Computed values

1. cubic TaRu₄Al₃ (space group Im3̄m, no. 229), compare: mixture: PBEsol against the same mixture relaxed again formation energy with respect to competing phases (PBEsol) 20 meV atom⁻¹